Simulation summary

Crystal & Space group & Method & Remark & Average volume per atom [Å3/atom] \\
\hline
Fe-Co-Al compound Fe₂Co₂Al & R3̄m, No. 166 & MACE-MPA-0 (machine-learned potential) & - & 11.7 \\
Cs₂AcBiTe₄ (cesium actinium bismuth telluride) & P2/m, No. 10 & revPBE0 & - & 44.9 \\
MnAlSi & I4mm & rVV10 & - & 12.2 \\
AgPbI₃ (silver lead iodide) & Cmc2₁, No. 36 & rev-vdW-DF2 & - & 39.6 \\
Mn5Ge & Cmmm & GGA-PBEsol & doubtful & 11.1 \\
V-Rh compound VRh₂ & Pnma, No. 62 & r²SCAN & - & 13.6 \\
NbCuTe2 & P21/m & r²SCAN & - & 22.7 \\
TiHfS₂Se₂ & P2/m, No. 10 & rev-vdW-DF2 & - & 21.8 \\
Au8ZnAl2 & P-1 & GGA-PBEsol & - & 16.7 \\
MoNi₂Si₃ (molybdenum nickel silicide) & R3m, No. 160 & r²SCAN & - & 13.6 \\
Ta-Ir-Ni compound Ta₂IrNi₈ & C2/m, No. 12 & MACE-MPA-0 (machine-learned potential) & - & 12.4 \\
KNaCd2Sb2 & P-3m1 & PET-OMAD-S (machine-learned potential) & - & 29.0 \\
CaO₃ (calcium oxide) & Aea2, No. 41 & GGA-PBEsol & - & 12.0 \\
Ca3MgCuSe5 & Imm2 & PET-MAD-S 1.6 (machine-learned potential) & - & 23.4 \\
InSnAu4Sb2Bi4 & Pm & GGA-PBEsol & - & 26.6 \\
Ti-Nb-Al compound Ti₃Nb₂Al₂ & R3̄m, No. 166 & SCAN+rVV10 & - & 16.8 \\